First-principles data

transition-state theory on r2SCAN+rVV10 gives the reaction C6H5* + H2 → C6H6 + H* at a full inhibitor layer of C6H6 (bound by C6H6 → C6H5* + ½ H2; 2.7 per nm²) on pristine W(110) (at a gas pressure of 10 Pa, in a 1.48 nm² simulation cell) (remark: this method missed its lab check on layers' densities and losses) an activation energy from the local Arrhenius slope for gaseous product desorption at 250 °C of 2.50 eV, a log10(A_des / s⁻¹) for the gaseous product at 250 °C of 17.5 and a log10 of the desorption rate constant of the gaseous product in s⁻¹ at 250 °C of -6.6.